First-principles data

## NiS2O6F2 (#147)
r2SCAN+U+rVV10 results
magnitude of e²qQ/h at the S site: 13.1 MHz
highest zero-field quadrupole resonance frequency of the S nuclei: 6.53 MHz
O-site V_zz: 13.8 ×10²¹ V/m²
asymmetry parameter of the electric field gradient at O: 0.18
magnitude of e²qQ/h at the O site: 8.56 MHz
highest zero-field quadrupole resonance frequency of the O nuclei: 2.55 MHz

## ordered CsCd0.5Zn0.5Sb (#72)
r2SCAN+rVV10 results
magnitude of e²qQ/h at the Sb site: 87.5 MHz
highest zero-field quadrupole resonance frequency of the Sb nuclei: 25.9 MHz

## BaInPbH (P3m1)
r2SCAN+rVV10 results
magnitude of e²qQ/h at the In site: 92.2 MHz
highest zero-field quadrupole resonance frequency of the In nuclei: 15.4 MHz
Pb-site V_zz: -23.6 ×10²¹ V/m²
asymmetry parameter of the electric field gradient at Pb: 0.00
H-site V_zz: 0.31 ×10²¹ V/m²
asymmetry parameter of the electric field gradient at H: 0.00

## Y3Ga3AlGe2 (P-62m)
r2SCAN results
magnitude of e²qQ/h at the Ge site: 55.2 MHz
highest zero-field quadrupole resonance frequency of the Ge nuclei: 9.21 MHz

## Rb2BeSiSe4 (#70)
r2SCAN+rVV10 results
magnitude of e²qQ/h at the Be site: 0.063 MHz
highest zero-field quadrupole resonance frequency of the Be nuclei: 0.033 MHz
Si-site V_zz: -0.155 ×10²¹ V/m²
asymmetry parameter of the electric field gradient at Si: 0.66
Se-site V_zz: 23.6 ×10²¹ V/m²
asymmetry parameter of the electric field gradient at Se: 0.55

## MnGaSe3 (#62)
r2SCAN results
magnitude of e²qQ/h at the Ga site: 3.76 MHz
highest zero-field quadrupole resonance frequency of the Ga nuclei: 1.95 MHz

## TiTaPdAu (#99)
r2SCAN results
magnitude of e²qQ/h at the Ta site: 874 MHz
highest zero-field quadrupole resonance frequency of the Ta nuclei: 187 MHz
Pd-site V_zz: -7.58 ×10²¹ V/m²
asymmetry parameter of the electric field gradient at Pd: 0.00
magnitude of e²qQ/h at the Pd site: 121 MHz
highest zero-field quadrupole resonance frequency of the Pd nuclei: 36.3 MHz

## CsCaMn2Br8 (#147)
r2SCAN+U+rVV10 results
magnitude of e²qQ/h at the Ca site: 0.458 MHz
highest zero-field quadrupole resonance frequency of the Ca nuclei: 0.098 MHz
Mn-site V_zz: -0.46 ×10²¹ V/m²
asymmetry parameter of the electric field gradient at Mn: 0.00
magnitude of e²qQ/h at the Mn site: 3.65 MHz
highest zero-field quadrupole resonance frequency of the Mn nuclei: 1.10 MHz